formula  symmetry  system  method  remark  result
(0001) surface of β-Si$_3$N$_4$ bearing 6.0 NH$_2$ and 6.0 NH per square nanometer  -  band of the antisymmetric N-H stretch of weakly hydrogen-bonded NH2 bonded to Hf and Si (one mode per cell) at the reacting site after the step N-HfCl3* + NH3 → N-HfCl2(NH2)* + HCl (earlier: HfCl4 binds at N-H and loses Cl as HCl), cell area 1.5 nm²  r2SCAN+rVV10  the product may have lower forms  mean length of the stretching bonds 1.012 Å; Cartesian force constant between the bond's two atoms (along the bond) 41.6 eV/Å²; hydrogen-bond length from H to N 2.37 Å
zinc–barium neutral-atom pair in isolation  -  lowest state identified, negative values mean the barium end is negative  scalar-relativistic r2SCAN  -  dipole moment (1.3 Å apart) 6.41 D; dipole moment (1.4 Å apart) 6.73 D; dipole moment (1.5 Å apart) 6.93 D; dipole moment (1.6 Å apart) 7.05 D; dipole moment (1.8 Å apart) 7.16 D; dipole moment (2 Å apart) 7.25 D
amorphous SiO2  -  reaction Si-O + NH3 → Si-NH2 + H-O of one molecule with one Si-O bond, at one 1.65 Å bond picked for a low transition state and for a low product, with the attacked Si bonded to 4 O, and the leaving O to 2 Si at an angle of 157° to the bond  rev-vdW-DF2 on r2SCAN+rVV10 geometries  barely checked against measurements; a learned potential made the glass; probably about 0.2 eV too low, to judge by coupled cluster on molecules  transition-state energy (relative to the free gas and the empty glass) 0.31 eV; activation barrier (from the molecule's lowest state beside the bond) 0.52 eV
gas-phase dissociative ionization e⁻ + Zr(MeCp)2Me(OMe) → Zr(MeCp)Me(OMe)⁺ + MeCp + 2 e⁻  -  -  r2SCAN-D4//ωB97X-D3(BJ)  not checked against measurements  thermochemical threshold energy at 0 K 9.41 eV
slab model of the orthorhombic Pca21 ZrO$_2$ (100) surface (free-standing, 2 cation layers)  -  in-plane variable-cell relaxation, area A taken as cut, bare surfaces, polar axis ∥ [001]  r2SCAN+rVV10  not checked against measurements; the film left that phase as it relaxed, and what it became depends on the search  mean bond length of O bound to 2 cations (at the surface) 1.96 Å; mean Bader charge of O bound to 2 cations (at the surface) -1.23 e; mean bond length of O bound to 4 cations (at the surface) 2.23 Å; mean Bader charge of O bound to 4 cations (at the surface) -1.38 e
V_O in a-In-Ga-Zn-O (In:Ga:Zn = 3:1:2)  -  Δμ = 0 relative to ½O$_2$, E$_F$ = CBM, sample 7 with 168 atoms  DD-PBE0  a learned potential made the glass; not checked against measurements  lowest formation energy plus long-range migration barrier (charge +2) 3.73 eV
wurtzite Al0.67Sc0.33N with In on 12.5% of the cation sites  -  stress-free, one quasi-random Al26Sc16In6N48 cell  r2SCAN  -  static permittivity perpendicular to c (at fixed strain) 9.88; static permittivity along c (at fixed strain) 13.23
CaF$_2$  Fm-3m, #225  Na$_{\mathrm{Ca}}$ center  HSE06  -  distance from the Na atom to its nearest neighbour, F (charge +1) 2.28 Å; displacement of the Na atom from the lattice site (charge +1) 0.23 Å; distance from the Na atom to its nearest neighbour, F (charge 0) 2.26 Å; displacement of the Na atom from the lattice site (charge 0) 0.26 Å
V_O in a-In-Ga-Zn-O (In:Ga:Zn = 2:3:1)  -  Δμ = 0 relative to ½O$_2$, E$_F$ = CBM, sample 8 with 174 atoms  HISS  a learned potential made the glass; not checked against measurements  formation energy at the most stable site (charge 0) 2.63 eV
AlCl3 adsorbed on a free monolayer of MoS2  -  coverage 0.72 per nm², intact  rev-vdW-DF2//r2SCAN+rVV10  not checked against measurements  adsorption energy (against half a free Al2Cl6 molecule) -0.08 eV
AlN(0001) with a full mixed monolayer on the first-layer Al atoms (75% NH$_2$, 25% NH$_3$)  -  band of the Al-N stretch of NH2 bonded to Al (mixed with the motion of the slab's own bonds; the higher in wavenumber of 2 such; one mode per cell), cell area 1.0 nm²  rev-vdW-DF2  the slab has an unscreened polarization field  mean length of the stretching bonds 1.869 Å
SiClF$_3$* → SiF$_3$* + Cl* on the Si/Ti-terminated C54-TiSi$_2$(131) surface (lattice parameters a < b < c)  -  -  RPBE//rev-vdW-DF2  -  activation barrier from the adsorbed reactant 0.34 eV; energy of the transition state relative to the gas-phase reactant 0.31 eV
second transition state in the aqueous cleavage of the Si-Si bond of Si(OH)3-SiH3 (a cluster model of silicon) by HO2⁻ (keeping its O-O bond)  -  3 further explicit waters, etchant at 1 mol/L, associative path; at this point: Si-Si breaks  ωB97M-V/SMD//B3LYP-D4  -  Si-Si Wiberg bond order (bond to the leaving group) 0.27; intrinsic atomic orbital charge on the central Si 1.84 e; intrinsic atomic orbital charge on the leaving Si -0.24 e
the gas-phase dissociation TeO2F2⁺ → TeOF2 + O⁺  -  -  ωB97M-V//ωB97X-D3(BJ)  not checked against measurements  dissociation energy at 0 K 3.40 eV
the gas-phase dissociative electron attachment e⁻ + Ru(OH)4 → Ru(OH)3 + OH⁻  -  -  ωB97M-V//ωB97X-D3(BJ)  not checked against measurements  thermochemical threshold energy at 0 K 1.09 eV
CCHCCO(ads) → CCHC(ads) + CO(ads) on Ru(10-15)  -  -  rev-vdW-DF2  this method missed its lab check  activation barrier from the adsorbed reactant 0.40 eV
a-Al$_2$O$_3$ (7.2 OH/nm²)  -  reaction [C4H10O3P]* + Mo(CO)6 → [C4H10O3P]Mo(CO)5* + CO at a full inhibitor layer of butylphosphonic acid (bound by BuPO3H2 + OH* → PC4H10O3* + H2O; 5.4 per nm²), lateral cell area 1.11 nm², under 10 Pa of gas  transition-state theory on r2SCAN+rVV10  not checked against measurements; a higher saddle may lie on the way; from a constrained structure, not a true saddle; one patch of a glass that a learned potential made; the constraint may raise the top; the reference layer relaxed to a lower form; the slab has a lower form; with estimated vibrations  log10 of the net rate per site in s⁻¹, ignoring competing reactions (150 °C) -23.0; log10 of the net rate per site in s⁻¹, ignoring competing reactions (250 °C) -18.7; log10 of the net rate per site in s⁻¹, ignoring competing reactions (350 °C) -15.7
aqueous half-reaction [Pt(OH)2(H2O)4]²⁺ + 2 H⁺ + 2 e⁻ ⇌ [Pt(H2O)4]²⁺ + 2 H2O  -  -  ωB97M-V/SMD//B3LYP-D4 with no outer waters  this method missed its lab check; the method's mean absolute error on like measurements is 0.49 V  standard reduction potential vs SHE 1.27 V
gas-phase reaction Ti(CH3)2Cp2 → Ti(CH2)Cp2 + CH4  -  -  rev-vdW-DF2//PBE0-D3(BJ)  the same calculation in ωB97M-V missed its lab check on main-group barriers  activation enthalpy at 298 K (one step) 106.3 kJ/mol
the aqueous equilibrium [Ru(H2O)6]³⁺ + C4H2O4²⁻ ⇌ [Ru(C4H3O4)(OH)(H2O)4]⁺ + H2O  -  ligand, in any protonation state: maleate  ωB97M-V/SMD//B3LYP-D4 with no outer waters  this method missed its lab check; the method's mean absolute error on like measurements is 8.1 log units  log10 of the binding constant at 25 °C 24.6; standard Gibbs energy of reaction at 25 °C -140.4 kJ/mol
Si nitride Si-N bond cleavage by F⁻ (Si(NH$_2$)$_2$F-NH$_2$ cluster, water as solvent)  -  3 additional explicit H₂O, etchant at 1 mol L⁻¹, associative reaction path  ωB97M-V/C-PCM//B3LYP-D4  this method missed its lab check; ωB97M-V's Si-N barriers are far below those from measured etch rates  Gibbs energy barrier at 25 °C (largest rise from the reactants or any minimum reached first) 82.6 kJ/mol; log10 of the Eyring rate per bond in s⁻¹ (25 °C, 1 mol/L of etchant) -1.7
the gas-phase dissociative electron attachment e⁻ + CHClI2 → CHI2⁻ + Cl  -  -  CCSD(T)//ωB97X-D3(BJ)  not checked against measurements  thermochemical threshold energy at 0 K 1.13 eV
Co dissolved interstitially in amorphous silicon nitride SiN:H with 20% H  -  mean over the most stable site of each cell  r2SCAN  not checked against measurements; the glass is a bond-switching model  transition level above valence band (+1/0) 2.01 eV; transition level above valence band (0/-1) 2.15 eV
melt-quenched amorphous InGaZnO$_4$ (quench rate 270 K/ps)  -  Ga atom (neighbours O at 1.80, 1.82 and 1.83 Å; nearest metal Zn at 3.11 Å; 1.75 Å from the defect) with the most spin in its sphere at an O vacancy (charge +1; the missing O was bonded to 1 In, 1 Ga and 2 Zn; nearest metals Ga at 1.8 Å, Zn at 2.1 Å, In at 2.3 Å, Zn at 2.7 Å and Ga at 3.5 Å)  HSE06 on r2SCAN geometries  a learned potential made the glass; it may ionize in a larger cell; this form is never the stable one in HSE06  net s spin on the atom (in its PAW sphere) 0.056 electrons; net p spin on the atom (in its PAW sphere) 0.069 electrons; net d spin on the atom (in its PAW sphere) 0.013 electrons